Crystal	Space group	Case	Method	Remark	Result
Ti2CO	I4_1/amd	-	PBEsol	-	incompressibility 244 GPa
Y6As2PS3	P-1	neutral vacant As site, 36 atoms per supercell, pure elements as reference	r2SCAN+SOC	doubtful: it includes the strain energy of another functional's geometry	energy of formation 4.04 eV
MgSc4In3	Pmma	Zr substituting for Sc (site 2 of 2), 1 in 16	PBEsol	-	energy of substitution 0.34 eV
Mn2Hg5	-	(100)-oriented film, about 10 Å thick, with cadmium in place of the outermost mercury	PBEsol	-	near-Fermi-level density of states (DOS, window half-width ≈ 0.2 eV) 0.647 states/eV per atom; spin polarisation in the vicinity of the Fermi level -44.48 %; maximum local spin moment 3.929 μ_B
InGa7TeSe7	P3m1	Cl at the Se position (site 3 of 7), 1 in every 21 substituted	LDA	doubtful: it includes the strain energy of another functional's geometry	energy of substitution 0.45 eV
Cu2Zn3	Fdd2	(100) facet, 8.7 Å thick layer	HSEsol	doubtful: it includes the strain energy of another functional's geometry	γ_surf 1.18 J/m²
Zn2InSb2	P-3m1	-	r2SCAN	-	volume per atom 25.0 Å³ per atom
V5GaAl2	I4/mmm	(100) facet, 5.5 Å thick layer	r2SCAN+SOC	-	work function φ 4.55 eV
TaZn2Al5	C2/m	Ni at the Zn position, 25% Ni substitution	r2SCAN	-	near-Fermi-level density of states (DOS, window half-width ≈ 0.4 eV) 0.332 states/eV per atom
Sc9In3N2	P-3m1	Zn at the In position (site 2 of 2), 1 in every 6 substituted	r2SCAN	-	lattice parameter along the a axis 6.328 Å; cell length c 7.761 Å; ⟨dNN⟩ (dopant site, 12-fold coordination) 3.146 Å; relative change in mean atomic volume -0.983 %
NbSe2Br2	C2/m	atomically thin sheet, 1-layer	HSE06+BSE	-	Eb^exc of the direct-exciton ground state 1.060 eV; optical gap (lowest bright exciton) 1.593 eV
Zr3CoSi2	Pnma	(100) facet, 10.5 Å thick layer	HSEsol	-	computed electronic band gap 0.00 eV
ScPdAg	Cmcm	(010) facet, 13.7 Å thick layer	r2SCAN+SOC	-	work function φ 4.13 eV
RuNi3Si4	R3	neutral vacant Si site (next to 6 Ni, 1 Ru and 6 Si), 32 atoms per supercell, pure elements as reference	r2SCAN	-	energy of formation 0.18 eV
CaMgV4O10	Amm2	-	r2SCAN	doubtful: the cell and its end members may not have kept one structure	ΔH_mix relative to MgV2O5 (Cmcm) and CaV2O5 (Cmcm) 13.73 meV/atom
CrCoNiPt	Pmmm	-	PBEsol	doubtful	density 12.70 g/cm3; average distance from each atom to its closest neighbor 2.551 Å; average bond length from Pt to its 12 closest atoms 2.564 Å; average bond length from Ni to its 12 closest atoms 2.564 Å